Computed values

rSCAN run on cubic Mn4N (space group P-43m, no. 215) finished: density of states within about 0.2 eV of the Fermi level = 1.156 states/eV per atom
DFT (PBE) run on monoclinic Cd4S3Se (space group C2/m, no. 12) finished: density of states within about 0.2 eV of the Fermi level = 0.061 states/eV per atom
rev-vdW-DF2 run on ZrTi2Si2Ge (space group Cmmm), +0.75% uniaxial strain along [100] finished: density of states within about 0.2 eV of the Fermi level = 0.548 states/eV per atom, energy relative to the unstrained cell = 0.418 meV/atom, uniaxial stress, positive in tension = 1.107 GPa
LDA (VWN) run on cubic LuY (space group Pm-3m, no. 221) finished: density of states within about 0.2 eV of the Fermi level = 2.164 states/eV per atom, mean Fermi velocity = 2.633 10⁵ m/s
LAK run on gray tin (Sn), +1% biaxial (001) strain at constant perpendicular cell length finished: density of states within about 0.2 eV of the Fermi level = 0.044 states/eV per atom, energy relative to the unstrained cell = 1.992 meV/atom, mean in-plane stress, positive in tension = 0.785 GPa
DFT (PBEsol) run on rhombohedral Ta4CrC5 (space group R-3m, no. 166), -1.5% biaxial (10-10) strain at constant perpendicular cell length finished: density of states within about 0.2 eV of the Fermi level = 0.369 states/eV per atom, spin polarisation near the Fermi level = 16.90 %, largest spin moment on one atom = 1.611 μB, energy relative to the unstrained cell = 12.07 meV/atom, mean in-plane stress, positive in tension = -12.57 GPa
DFT (PBE) run on Cu3Se2 (space group Cmm2), -3.6% biaxial strain in the (001) plane, other dimensions held (remark: doubtful: it relaxed to a cell whose proportions differ from the given one's by over 8%) finished: density of states within about 0.2 eV of the Fermi level = 0.795 states/eV per atom, energy relative to the unstrained cell = 23.89 meV/atom, mean in-plane stress, positive in tension = -6.317 GPa
DFT (PBEsol) run on C15 ScIr2 (space group Fd-3m) finished: density of states within about 0.2 eV of the Fermi level = 0.648 states/eV per atom, shear modulus (Hill average) = 111.1 GPa, Young's modulus (Hill average) = 288.6 GPa, elastic constant C11 = 346.8 GPa, elastic constant C12 = 184.8 GPa, elastic constant C44 = 137.4 GPa
LDA+SOC run on PbGe (space group F-43m) finished: density of states within about 0.2 eV of the Fermi level = 0.176 states/eV per atom, mean Fermi velocity = 7.930 10⁵ m/s
r2SCAN meta-GGA run on TaS2, free-standing 2D crystal finished: density of states within about 0.2 eV of the Fermi level = 0.508 states/eV per atom
AM05 run on cubic Ca6BiPbN2 (space group Fm-3m, no. 225) finished: density of states within about 0.2 eV of the Fermi level = 0.465 states/eV per atom
DFT (PBE) run on monoclinic TaVMoSi6 (space group P2, no. 3), at 3 GPa finished: density of states within about 0.2 eV of the Fermi level = 0.403 states/eV per atom
DFT (PBEsol) run on AlCNi3 (space group Pm-3m) finished: density of states within about 0.2 eV of the Fermi level = 0.411 states/eV per atom
DFT-LDA run on hexagonal Ti6GaSb (space group P-6m2, no. 187) finished: density of states within about 0.2 eV of the Fermi level = 1.025 states/eV per atom
r2SCAN meta-GGA run on TaP (space group Fm-3m) finished: density of states within about 0.2 eV of the Fermi level = 0.664 states/eV per atom, mean Fermi velocity = 7.670 10⁵ m/s, shear modulus (Hill average) = 93.54 GPa, Young's modulus (Hill average) = 241.9 GPa, energy relative to the WC type structure = 543.6 meV/atom, Poisson's ratio (Hill average) = 0.293
DFT-LDA run on trigonal Mn2ZnTe3 (space group P-3m1, no. 164), uniaxial ε_[0001] = -1.5%, ε⊥ = 0 finished: density of states within about 0.2 eV of the Fermi level = 0.712 states/eV per atom, spin polarisation near the Fermi level = -35.65 %, largest spin moment on one atom = 3.367 μB, energy relative to the unstrained cell = 1.334 meV/atom, uniaxial stress, positive in tension = -1.379 GPa